Simulation summary

polar o-HfO2 co-doped on the cation sublattice with Sr (6.25%) and Nb (12.5%), no applied stress, one SQS realization with cell contents Hf26Nb4Sr2O64
functional: r²SCAN+rVV10
average transverse effective charge Z*T of Nb: 6.15 e
average transverse effective charge Z*T of Hf: 5.26 e
average transverse effective charge Z*T of Sr: 2.65 e
average transverse effective charge Z*T of O: -2.61 e